V3Rh2Pt [No. 123] / SevenNet-0 (machine-learned potential) / ΔH_f: -0.42 eV per atom